First-principles data

orthorhombic CuPbSeTe (space group #31) by rVV10 (remark: without LO-TO splitting) → highest zone-center phonon frequency 212 cm-1
Mg3ZnTi2O8 (space group R-3m) by r2SCAN meta-GGA (remark: without LO-TO splitting) → highest zone-center phonon frequency 777 cm-1
monoclinic RbNaCdO$_2$ (space group #12) by GGA-PBEsol (remark: without LO-TO splitting) → highest zone-center phonon frequency 460 cm-1
SrIn2P2 (space group P63/mmc) by GGA-PBEsol (remark: without LO-TO splitting) → highest zone-center phonon frequency 277 cm-1
monoclinic BeCuGaS$_3$ (space group #8), with the lattice vectors of BeCuGaSe$_3$ by GGA-PBEsol (remark: without LO-TO splitting) → highest zone-center phonon frequency 454 cm-1
orthorhombic ordered AlAs$_{0.75}$Sb$_{0.25}$ (space group #25), external pressure of 6 GPa by GGA-PBEsol (remark: without LO-TO splitting) → highest zone-center phonon frequency 399 cm-1
hexagonal ordered W$_{0.25}$Mo$_{0.75}$Se$_2$ (space group #187), uniaxial ε_[11$\bar{2}$0] = +1.5%, ε$_⊥$ = 0 by r2SCAN+D3(BJ) (remark: without LO-TO splitting) → highest zone-center phonon frequency 354 cm-1
trigonal GaSnIO$_6$ (space group #149) by GGA-PBEsol (remark: without LO-TO splitting) → highest zone-center phonon frequency 621 cm-1
trigonal ordered Cd$_{0.75}$Zn$_{0.25}$S$_{0.5}$Te$_{0.5}$ (space group #156) by PET-MAD-S 1.6 (machine-learned potential) (remark: without LO-TO splitting) → highest zone-center phonon frequency 301 cm-1
monoclinic ordered ZnS$_{0.6}$Te$_{0.4}$ (space group #5), [010] axis strained uniaxially by -1.5% by PET-OMat-S (machine-learned potential) (remark: without LO-TO splitting) → highest zone-center phonon frequency 291 cm-1
orthorhombic ordered Hg$_{0.75}$Zn$_{0.25}$Se$_{0.5}$Te$_{0.5}$ (space group #25) by PET-OMat-S (machine-learned potential) (remark: without LO-TO splitting) → highest zone-center phonon frequency 169 cm-1
RbNbO3 (space group R3m), on the lattice of KNbO3 by HSE06 hybrid DFT (remark: without LO-TO splitting) → highest zone-center phonon frequency 608 cm-1
TaCu2 (space group I4/mmm) by HSE06 hybrid DFT (remark: without LO-TO splitting) → highest zone-center phonon frequency 219 cm-1
Pb3SnO6 (space group R-3), at 3 GPa by PET-OMat-S (machine-learned potential) (remark: without LO-TO splitting) → highest zone-center phonon frequency 632 cm-1
Heusler MnCo$_2$Sn, biaxial ε$_∥$ = +1.5%, (001) plane by HSE06 hybrid DFT (remark: doubtful; without LO-TO splitting) → highest zone-center phonon frequency 220 cm-1
tetragonal CuFeSe$_2$ (space group #115) by rVV10 (remark: not the ground state; without LO-TO splitting) → highest zone-center phonon frequency 248 cm-1
tetragonal Ag$_2$Ru$_5$ (space group #139) by r2SCAN meta-GGA (remark: without LO-TO splitting) → highest zone-center phonon frequency 224 cm-1
rhombohedral SrThF$_6$ (space group #148) by r2SCAN meta-GGA (remark: without LO-TO splitting) → highest zone-center phonon frequency 560 cm-1
SrCdO2 (space group No. 152) by r2SCAN meta-GGA (remark: without LO-TO splitting) → highest zone-center phonon frequency 538 cm-1
γ-TiCu, under +3% shear between [100] and [001] by HSE06 hybrid DFT (remark: without LO-TO splitting) → highest zone-center phonon frequency 322 cm-1
Zn6InSn (space group P-6m2) by MACE-MPA-0 (machine-learned potential) (remark: without LO-TO splitting) → highest zone-center phonon frequency 173 cm-1
TaPd6In (space group P4/mmm) by PET-OMat-S (machine-learned potential) (remark: without LO-TO splitting) → highest zone-center phonon frequency 207 cm-1
orthorhombic ZrCu$_2$Ni$_2$Ga (space group #44), biaxial ε$_∥$ = -1%, (001) plane by PET-OMat-S (machine-learned potential) (remark: without LO-TO splitting) → highest zone-center phonon frequency 365 cm-1
Sr2PdO4 (space group Cmmm) by GGA-PBEsol (remark: without LO-TO splitting) → highest zone-center phonon frequency 497 cm-1
tetragonal Ga$_2$Se$_2$Te (space group #109), biaxial ε$_∥$ = +1.5%, (100) plane by r2SCAN meta-GGA (remark: without LO-TO splitting) → highest zone-center phonon frequency 282 cm-1
rhombohedral ordered Cs$_{1.5}$Li$_{1.5}$Sb (space group #166) by r2SCAN+D3(BJ)-ATM (remark: without LO-TO splitting) → highest zone-center phonon frequency 461 cm-1
LiMgBi (space group R-3m) by GGA-PBEsol (remark: without LO-TO splitting) → highest zone-center phonon frequency 292 cm-1
cubic TiV$_2$Ru (space group #216) by AM05 (remark: without LO-TO splitting) → highest zone-center phonon frequency 297 cm-1
orthorhombic Ga$_2$Al$_2$N$_3$As (space group #35), with the lattice vectors of Ga$_2$Al$_2$N$_3$P by PET-OMat-S (machine-learned potential) (remark: without LO-TO splitting) → highest zone-center phonon frequency 591 cm-1
trigonal ordered Mg$_{0.5}$Hg$_{0.5}$BeTe$_2$ (space group #156) by r2SCAN meta-GGA (remark: without LO-TO splitting) → highest zone-center phonon frequency 478 cm-1
trigonal LiSrZnF$_6$ (space group #149), biaxial ε$_∥$ = +0.75%, (0001) plane by MACE-MPA-0 (machine-learned potential) (remark: without LO-TO splitting) → highest zone-center phonon frequency 401 cm-1
orthorhombic TaSi$_2$ (space group #70) by r2SCAN meta-GGA (remark: without LO-TO splitting) → highest zone-center phonon frequency 438 cm-1